First-principles data

rev-vdW-DF2 gives NH on p(2×2)-O/Ir(111), 0.25 ML O in fcc hollows (non-dissociative adsorption, θ = 0.98 nm⁻²) a shortest N-Ir bond length between adsorbate and surface of 2.00 Å.